First-principles data

formula, symmetry, system, theory, remark, result
bare α-Al2O3(0001), -, "intact adsorbed PH3, coverage 0.73 per nm²", r2SCAN on r2SCAN+rVV10 geometries, -, adsorbate-induced vacuum level shift relative to the adsorbate-free surface -0.75 eV
elementary step RuO4* + * → RuO3* + O* on Ru(0001), -, -, r2SCAN+rVV10//rev-vdW-DF2, the same calculation in rev-vdW-DF2 missed its lab check; it probably has a faster way to split; the saddle is mainly another motion than the bond's breaking; further bonds break past the saddle, "barrier height from the adsorbed reactant to the transition state 0.08 eV; Ea,app (from the gas-phase reactant) -5.36 eV"
anatase TiO2 supercell of 8 formula units with 1 Zn and 2 Ta substituting for Ti, -, "minimum-energy configuration among those tried, stress σ = 0, SG Cm, ideal anatase axes a ≤ b", PBEsol, the same calculation in PBEsol on the r2SCAN+rVV10 structure missed its lab check, ε∞ along a 6.19; bb component of the electronic dielectric tensor 6.13; ε∞ along c 5.57
1T-HfS2, "P-3m1, No. 164", interstitial phosphorus atom, r2SCAN+rVV10, the guest may have taken a host atom's site, "nearest-neighbour P–S distance, charge state +3 2.15 angstrom"
gas-phase dissociation BCl2(NMe2)⁻ → BCl2 + NMe2⁻, -, -, ωB97M-V//ωB97X-D3(BJ), not checked against measurements; the ion is at best metastable; a dipole-bound anion wouldn't show in this basis, 0 K dissociation energy 4.27 eV
unsupported (010) nanosheet comprising 6 cationic layers of orthorhombic Pca21-HfO2, -, "2 by 1 cell, nothing adsorbed on either side, c is the polar direction", r2SCAN+rVV10, not checked against measurements, interlayer spacing between cation layers 1 and 2 (numbered from the surface with the higher vacuum level) 2.427 angstrom; interlayer spacing between cation layers 2 and 3 (numbered from the surface with the higher vacuum level) 2.668 angstrom; interlayer spacing between cation layers 3 and 4 (numbered from the surface with the higher vacuum level) 2.336 angstrom; interlayer spacing between cation layers 4 and 5 (numbered from the surface with the higher vacuum level) 2.668 angstrom; interlayer spacing between cation layers 5 and 6 (numbered from the surface with the higher vacuum level) 2.430 angstrom
zinc-blende Si0.5Ge0.5, "F-43m, No. 216", "copper-on-silicon substitution, an ordered alloy, charge 0, spin 1/2, about Cs symmetry, nucleus: Ge with 4 Si at 2.40 to 2.41 Å, 3.95 Å from the atom with the most spin", HSE06, "not the lowest state that a search found; not HSE06's ground state; probably depends on the cell's size; a mean over unlike nuclei or directions; sensitive to the k-mesh; rough, as it's sensitive to the k-mesh; the isotropic part lacks core polarization", isotropic hyperfine coupling A_iso of the ⁷³Ge nucleus -6.00 MHz; ⁷³Ge axial hyperfine parameter b (defined by A∥ = a + 2b) -2.08 MHz
low-density amorphous InGaZnO4 (5.53 g/cm³), -, "O atom (bonded to 1 Ga and 2 Zn; 2.51 Å from the defect) at an O vacancy (charge +2; the missing O was bonded to 1 In, 1 Ga and 1 Zn; nearest metals Ga at 1.8 Å, Zn at 1.8 Å, In at 2.2 Å, Zn at 2.8 Å and Zn at 3.3 Å)", r2SCAN, "not checked against measurements; a learned potential made the glass; without the cell's charged background, about 0.2 eV higher per unit of positive charge; with the core hole its sign may differ", "initial-state O 1s core-level shift (CLS) from the mean O binding energy in the defect-free film -0.32 eV; ΔEB(O 1s, initial state) with respect to the same site in the defect-free cell 0.07 eV"
"e + SiCl3(SH) → SH + SiCl3+ + 2e (dissociative ionization, gas phase)", -, -, r2SCAN-D4//ωB97X-D3(BJ), not checked against measurements, minimum energy thermochemically required for the reaction at 0 K 11.59 eV
diamond cubic Si, -, "carbon–nitrogen defect pair (C(Si)–N(i)), charge 0, spin 1/2, about C1 symmetry, nucleus: Si with 1 N at 1.79 Å and 3 Si at 2.33 to 2.45 Å, 3.05 Å from the atom with the most spin", PBEsol on HSE06 geometries, -, ∫(ρ↑ − ρ↓) dV over the atom's Voronoi cell 0.016 electrons
melt-quenched SiC thin film on CsCl-type NiAl(110), -, "layer atom density 43 per nm², sample mean (N = 2), simulation cell area 93 Å²", r2SCAN + Boltzmann transport, this method missed its lab check on pure metals; a learned potential made the layer, "1 − p, with p the Fuchs specularity parameter (0 for specular reflection) 0.973; one surface's contribution to (ρ − ρ0)d in a thick film, averaged over all current directions 13.48 μΩ cm nm; (ρ_film − ρ0)·t/2 for a thick film with two identical surfaces, j ∥ [001] 8.94 μΩ cm nm; (ρ_film − ρ0)·t/2 for a thick film with two identical surfaces, j ∥ [1-10] 18.04 μΩ cm nm"
o-Hf0.5Zr0.5O2(100)/a-SiO2 heterostructure, -, Zr atom (bonded to 6 O at 2.04 to 2.25 Å; 2.3 Å from the defect's centre; 1.0 Å into the orthorhombic Hf0.5Zr0.5O2 from the interface) at an O vacancy (charge -1; spin moment 1 μB; 0.3 Å into the orthorhombic Hf0.5Zr0.5O2 from the interface) in a stack, PBEsol ΔSCF on HSE06 geometries, atoms' shifts narrowly missed their lab check; one small model of the interface; the alloy is an ordered stand-in, initial-state part of the Zr 3d shift (relative to the mean line inside the orthorhombic Hf0.5Zr0.5O2 without the defect) -0.65 eV